compound & symmetry & system & method & remark & result \\
\hline
additional phosphorus atom in the amorphous TaB2 matrix & - & largest-void insertion with ionic relaxation, mean of the per-site values & PBEsol on r²SCAN geometries & the same calculation in r2SCAN missed its lab check; a learned potential made the glass; single hops understate the barrier to diffusion & energy barrier of the most facile single hop 1.84 eV; transition-state solution energy for the easiest hop, relative to bulk phosphorus 2.62 eV \\
a-HfO2/a-InGa3Zn2O8 stack & - & O atom (bonded to 1 O at 1.46 Å and 3 Hf at 2.11 to 2.28 Å; 3.6 Å from the defect's centre; 3.8 Å into the amorphous HfO2 from the interface) at an O vacancy with added 2 F (charge +2; 1.5 Å into the amorphous HfO2 from the interface) in a stack & HSE06 ΔSCF & atoms' shifts narrowly missed their lab check; one small model of the interface; includes a wider rearrangement of the stack & oxygen 1s binding energy minus its average over the interior of the amorphous HfO2 lacking the defect 3.45 eV \\
CH3O adlayer on Al-terminated D0_23 ZrAl3(110) & - & 1.47 nm² of surface per periodic cell & rev-vdW-DF2 & - & surface work function at 5.4 adsorbates/nm² 2.55 eV; q_Bader per adsorbate (average, 5.4 nm⁻²) -0.97 e \\
regular Si atom (as a self-trapping site) near the interface of SiO2 on Si(001) & - & within a-SiO2, 4.0 Å beyond interface 2, first shell of 4 O & HSE06 & one site in one model; shallow levels aren't counted & defect charge stable across the Si bandgap 0.00 e \\
CH3OH(ads) → CH3O(ads) + H(ads) on Me-amd-precovered (2.5 nm⁻²) Rh(111) & - & 1.57 nm² cell, Me-amd: N,N'-dimethylacetamidinate & rev-vdW-DF2 & - & r(O···H) of the scissile bond in the transition structure 1.53 Å; ν‡ (magnitude of the imaginary frequency, fixed slab) 421 cm⁻¹; net Bader charge of the adsorbate at the transition state -0.34 e; zero-point energy correction to the forward activation energy -0.19 eV \\
CuAu-I ordered InGaAs2 & - & V_As-Si_Ga pair, In and Ga in alternate (001) planes (the real alloy is mostly random), charge 0, atom: Si with 3 As at 2.44 to 2.47 Å, part of the defect & PBEsol ΔSCF on r²SCAN geometries & such values missed their lab check; one k-point can split like atoms by about 0.3 eV; the frozen core may make Si's shifts 10 to 20% too large & Si 2p core-level binding energy shift relative to substitutional Si on the Ga site in charge state +1 -1.23 eV \\
tantalum metal & Im-3m & random substitution of tantalum by iridium, 3.0 defects per 100 lattice sites & r²SCAN on PBEsol geometries & - & approximate percentage of the projected density of states at EF on Ta atoms 99 %; approximate percentage of the projected density of states at EF on Ir atoms 1 % \\
C-site B complexed with H in the vicinity of the interface between SiO2 and basal-plane 4H-SiC & - & 1.3 Å into the 4H-SiC from its (0001) silicon-face interface with SiO2 (interface 1) & HSE06 & one site in one model; one charge is only metastable; includes a wider rearrangement of the stack; its depth differs with its charge; this method missed its lab check & ε(+2/+1) − E_VBM, 4H-SiC -1.28 eV \\
gaseous VCpF⁺ & - & triplet, cation of: (cyclopentadienyl)fluorovanadium & r²SCAN-D4//ωB97X-D3(BJ) & the singlet is spin-contaminated, so the true gap is probably about twice this & ΔE(triplet → singlet) excluding zero-point energy 0.13 eV \\
reaction IrCl* → Ir* + Cl* on Al/Ir-terminated IrAl(110) precovered with 6.8 Al(CH3) per nm² & - & 1.02 nm² of surface per periodic cell & RPBE//rev-vdW-DF2 & only an estimate, as no saddle converged; the top lies below the separated reactants or products & activation energy (Ea) relative to the adsorbed reactant state 1.72 eV; transition-state destabilization relative to the clean surface, both energies referenced to the gas (positive = less stable) -0.41 eV \\
Ti(NMe2)4 adsorbed on fluorinated rutile TiO2(110), with 5.2 terminal F and 5.2 bridging F per nm² & - & molecular adsorbate, areal density 0.87 nm⁻² & r²SCAN+rVV10 & the gap nearly closes, so it's sensitive to the cell and method; the surface is metastable, as it has a lower form; at best metastable, as a reacted form is lower in r2SCAN+rVV10 & shortest Ti(adsorbate)-F(surface) bond length 2.12 Å; largest-magnitude change in Ti-N bond length on adsorption (signed) 0.141 Å \\
NH2/F-terminated TiN(111), the F filling every site of the would-be next N layer & - & molecular adsorbate, areal density 1.08 nm⁻² & vdW-DF2 & not checked against measurements; an idealized termination; a bond of the surface opens & adsorption energy E_ads (negative = exothermic) -1.61 eV \\
amorphous In-Ga oxide (In:Ga = 2:1) & - & O atom (bonded to 1 In and 3 Ga at 1.89 to 2.16 Å), defect-free, quenched sample 4 & r²SCAN & such values missed their lab check; a learned potential made the glass & nuclear quadrupole coupling constant C_Q of ¹⁷O 2.68 MHz; electric-field-gradient (EFG) asymmetry η 0.47 \\
zinc-blende cadmium telluride & F-43m & Au_Cd, spin magnetic moments of 1 and 0 μB in charge states 0 and -1, respectively & HSE06 & such barriers missed their lab check, and real ones can be far lower & classical barrier for electron capture at charge state 0 (configuration-coordinate diagram) 1.38 eV; Eb (Marcus), electron capture, q = 0 2.02 eV; Marcus barrier height for hole trapping at the defect with charge -1 0.08 eV \\
non-crystalline In–Ga–Zn oxide with [In]:[Ga]:[Zn] = 3:1:1 & - & O atom (neighbours Ga at 1.82 Å (which has 5 O), Zn at 1.95 Å (5 O), In at 2.21 Å (6 O)), defect-free, melt-quenched sample 7, broadened by 1 eV, energy scale aligned to the experimental peak of ZnO & r²SCAN with half a core hole & such values missed their lab check; a learned potential made the glass & O K-edge absorption onset at a cross section of 0.25 Mb 532.03 eV; centroid energy of the O K-edge absorption spectrum between 528 and 548 eV 539.01 eV; O K-edge XAS peak position (1st of 3 peaks) 534.6 eV; energy of the 2nd of 3 peaks in the O K-edge XANES 537.5 eV; photon energy at the 3rd of 3 O K-edge absorption maxima 542.3 eV \\
the aqueous conversion of [CeO(C2H5NO2)(H2O)5]²⁺ (pentagonal bipyramidal, singlet, ligand bound by 1 carboxyl O, protonated at amine N) to [Ce(C2H5NO2)(OH)2(H2O)4]²⁺ (dodecahedral, singlet, ligand bound by 2 carboxyl O, protonated at amine N) & - & balanced by liquid water; ligand, in any protonation state: glycinate & r²SCAN-D4/SMD//B3LYP-D4 with no outer waters & not checked against measurements & standard ΔG at 25 °C -12.8 kJ/mol \\